Formula & Space group & Case & Theory & Result \\
\hline
Ba3In2O6 & I4/mmm & -1.5% uniaxial strain along [100] & r2SCAN & hole eff. mass (directional harmonic avg.) 0.934 m_0; ΔE vs. the undeformed cell 0.838 meV atom⁻¹; uniaxial stress (tension positive) -0.941 GPa \\
cubic VCu$_{7}$ & Fm$\bar{3}$m & - & MACE-MPA-0 (machine-learned potential) & frequency of the lowest Γ-point optical mode (negative values denote imaginary frequencies) 86.72 cm^-1 \\
cubic Ba$_{2}$CeSnO$_{6}$ & Fm$\bar{3}$m & - & PBEsol & atomic volume 15.5 Å³/atom \\
tetragonal CoNi$_{4}$Ag$_{3}$ & P4mm & - & EAM (force field) & atomic volume 13.6 Å³/atom \\